* wurtzite AlN (P63mc), Cr on Al's site, charge -1, spin 2, about C3v symmetry, nucleus: Al with 4 N at 1.85 to 1.91 Å, 3.08 Å from the atom with the most spin, mean of 3 alike: r2SCAN on HSE06 geometries aluminum-27 nuclear quadrupole coupling eQV_zz/h -1.89 MHz, integrated spin magnetization in the atom's Voronoi volume 0.004 electrons